Within DFT (PBE), Ti substituting for Mn in AlB2-type MnB2 (space group P6/mmm) (1 in 8) is found to have a lattice parameter a of 2.995 Å, a cell length c of 3.006 Å, a mean dopant-site bond length (CN = 12) of 2.308 Å and a volume change per atom of 1.520 %.
An In dopant on an Al site in zinc-blende AlSb (1-in-16 replacement) was studied in HSE06@PBE, where its theoretical largest E_g near the Fermi energy equals 1.746 eV and its theoretical electronic gap between occupied and empty levels equals 1.746 eV. As measured, undoped AlSb (F-43m) has a band gap of 1.62 eV (300 K).
Within HSE06@PBE, the (110) surface plane of chalcopyrite MgSnAs₂ (t_film = 8.6 Å) is found to have a theoretical direct band gap of 1.747 eV.
Within DFT (PBEsol), the (110) surface plane of CsCl-type HfRu (t_film = 11.3 Å) is found to have a work function of 4.44 eV.
Within MACE-MPA-0 (machine-learned potential), Hf₂Zr₂CN₃ (space group P3̄m1, trigonal) is found to have a Hill-averaged shear modulus G_H of 140.0 GPa, a polycrystalline Young's modulus (Hill) of 353.5 GPa, a single-crystal elastic constant C11 of 474.6 GPa, a single-crystal elastic constant C12 of 150.6 GPa, a single-crystal elastic constant C13 of 119.3 GPa and a single-crystal elastic constant C33 of 503.2 GPa.
Within DFT (PBE), Al₂GaB₃P₆ (space group Cm, monoclinic) is found to have a Vickers hardness H_V from an empirical formula of 11.07 GPa, a speed of sound (longitudinal, polycrystalline) of 8.270 km/s, a polycrystalline transverse sound velocity of 5.005 km/s and an elastic Debye temperature θ_D of 651.4 K.
Within HSE06 hybrid DFT, a neutral Be-on-Ge antisite in Li₂Be₂GeS (space group P4mm, tetragonal) (24-atom host supercell) is found to have a theoretical largest E_g near the Fermi energy of 0.506 eV, a theoretical electronic gap between occupied and empty levels of 0.000 eV, a total spin moment per cell of 0.000 μ_B and a largest single-site spin moment (m_max) of 0.000 μ_B.
Within DFT (PBEsol), the (001) surface of Fe2As (space group P4/nmm) (11.6 Å film) is found to have a work function of 3.96 eV.
Within r2SCAN meta-GGA, Ti₂InC MAX phase is found to have a near-Fermi-level density of states (DOS, window half-width ≈ 0.4 eV) of 0.341 states/eV per atom.
The (010) surface plane of Sn₃GeSi₂ (space group Imm2, orthorhombic) (film thickness: 8.6 Å, termination: H) was studied in PBE+D3(BJ), where its electron affinity equals 4.07 eV.
Within DFT-LDA, the (001) surface plane of Ge-I (film thickness: 7.2 Å, termination: H) is found to have an electron affinity of 3.56 eV.
Within DFT (PBE), F substituting for H (6-fold site) in HfZrH4 (space group C2/m) (6.25% F) is found to have a lattice parameter a of 5.760 Å, a unit cell dimension b of 3.518 Å, a cell length c of 5.657 Å, a mean dopant-site bond length (CN = 6) of 2.217 Å and a volume change per atom of 3.501 %.
The (010) surface plane of HfWO₄ (space group Cmmm, orthorhombic) (t_film = 13.9 Å) was studied in DFT (PBE) (remark: doubtful: it includes the strain energy of another functional's geometry), where its γ_surf equals 0.82 J m⁻².
A neutral N vacancy (site 3 of 3) in Sc7InN8 (space group C2/m) (32-atom cell) was studied in DFT (PBE), where its avg. 1NN radial relaxation around the defect (+ outward, − inward) equals 0.049 Å and its largest displacement of a host atom equals 0.255 Å.
A neutral Pb vacancy in ScPb2NbO6 (space group Amm2) (30-atom cell, from the pure elements) was studied in optB88-vdW (remark: doubtful: it includes the strain energy of another functional's geometry), where its formation enthalpy equals 5.15 eV.
The (010) surface of orthorhombic NiGe (space group Pnma) (7.0 Å film) was studied in DFT (PBE), where its near-Fermi-level density of states (DOS, window half-width ≈ 0.4 eV) equals 0.554 states/eV per atom.